Calculated properties

amorphous InGaZnO4, O atom (neighbours Ga at 1.85 Å (which has 4 O), In at 2.18 Å (6 O), In at 2.26 Å (6 O), In at 2.64 Å (4 O); 2.97 Å from the defect) at an O vacancy (charge +1; the missing O was bonded to 2 In and 1 Ga; nearest metals In at 1.9 Å, In at 2.0 Å, Ga at 2.6 Å, Ga at 2.7 Å and In at 3.5 Å) / HSE06 on r²SCAN geometries (remark: not checked against measurements; a learned potential made the glass) / isotropic ¹⁷O hyperfine constant a_iso: -39.4 MHz / principal ¹⁷O hyperfine coupling constant of smallest magnitude: -32.2 MHz / intermediate-magnitude ¹⁷O A-tensor principal component: -32.3 MHz / principal value of A(¹⁷O) with the largest magnitude: -53.7 MHz